Simulation summary

| compound | system | functional | remark | packing density with the lowest energy per molecule (out of 3.04, 3.64 and 4.55) [molecules/nm²] |
|---|---|---|---|---|
| clean Cu(111) | ordered monolayer of the thiol C12H23F3S (R-SH → RS* + ½ H2, R = 12,12,12-trifluorododecyl) | optB88-vdW on rev-vdW-DF2 geometries | this kind of calculation missed its lab check; without the metal adatoms that real thiolates bind | 3.04 |